AM05 run on NbMo₂CrN₄ (P2/m), +1.5% isotropic strain within the (100) plane finished: mean density of states in a window of roughly ±0.2 eV centred on EF = 0.535 states/eV per atom, spin polarisation of the electronic states near the Fermi level = -0.98 %, maximum site-projected spin moment = 0.489 Bohr magnetons
optB86b-vdW run on NbWS₂Te₂ (P3m1) finished: mean density of states in a window of roughly ±0.2 eV centred on EF = 0.646 states/eV per atom
PET-MAD-S 1.6 (machine-learned potential) run on RuSi2 (Fm-3m) finished: mean atomic volume = 14.8 A^3/atom
PBE run on ordered Sn₀.₀₆₂₅Ge₀.₀₆₂₅Si₀.₈₇₅ (P4̄2m) finished: lattice constant a = 5.555 Å, lattice parameter c = 11.11 Å, ρ = 2.832 g/cm³, average nearest-neighbor distance = 2.392 Å, distance from silicon to the closest atom in its first coordination shell = 2.372 Å, first-shell Si bond distance (max.) = 2.549 Å
r²SCAN run on ordered Ta₀.₅Nb₀.₅Al₃ (C2/m), +0.8% uniaxial strain parallel to [001] finished: first-shell Ta bond distance (max.) = 2.885 Å, average transverse strain = -0.128 %
PBE run on SnPbGe₂ (Pmm2), -1.6% uniaxial strain parallel to [001] finished: lattice constant a = 4.391 Å, cell length b = 4.495 Å, lattice parameter c = 6.359 Å, ρ = 6.234 g/cm³, average nearest-neighbor distance = 2.658 Å, distance from tin to the closest atom in its first coordination shell = 2.705 Å
GFN1-xTB (tight binding) run on GeSi5N8 (Pm), -2.4% biaxial strain in the (001) plane finished: mean atomic volume = 11.2 A^3/atom
LDA run on ordered GeS₀.₅Se₀.₅, two-dimensional (2D) nanosheet finished: valence band maximum below the vacuum level = 4.49 eV
PBEsol run on ordered MgZr₀.₅Ti₀.₅O₃ (Fm3̄m) finished: me* = 0.28 m₀
PBEsol run on NiFe (Pm3̄m) finished: mean density of states in a window of roughly ±0.2 eV centred on EF = 1.587 states/eV per atom, average band velocity magnitude at EF = 2.636 10⁵ m/s, spin polarisation of the electronic states near the Fermi level = -78.69 %, maximum site-projected spin moment = 2.727 Bohr magnetons [experiment: Fe0.5Ni0.5 (alloy, Fm-3m): ordered moment = 2.6 μB (for Fe, neutron diffraction and magnetometry)]
PBE run on MoWRu4Co2 (P-6m2) finished: mean atomic volume = 13.7 A^3/atom
PBEsol run on Ge₃TiO₈ (P2/m) finished: computed VBM–CBM gap = 1.28 eV